Calculated properties

hexagonal LaFCl2 (P6_3/mmc, hexagonal)
functional: HSE06+D3
theoretical Eg^dir: 6.033 eV

rhombohedral ScAlN2 (R3m, rhombohedral)
functional: GGA-PBEsol
theoretical Eg^dir: 3.119 eV